First-principles data

amorphous SiO$_{2}$ surface with an OH density of 4.1 nm⁻², reaction O-H* + MoCp2H2 → O-MoH(C5H5)2* + H2 (MoCp2H2 = bis(cyclopentadienyl)dihydridomolybdenum), A = 1.45 nm² per cell | ωB97M-V//r²SCAN+rVV10 (remark: r2SCAN+rVV10 missed its lab check on barriers; a higher saddle may lie on the way; one patch of a glass that a learned potential made; the adsorbed and transition states count from slightly different forms of the surface; the reference surface relaxed to a lower form; the slab has a lower form; the surface rearranged as it relaxed) | activation barrier (from the adsorbed state): 1.51 eV